First-principles data

dissociation step Mo(NH3)(CO)(ad) → Mo(CO)(ad) + NH3(ad) on β-Mo2N(001) with mixed Mo/N termination
functional: optB88-vdW//rev-vdW-DF2
remark: the same calculation in rev-vdW-DF2 missed its lab check
activation barrier from the adsorbed reactant: 1.13 eV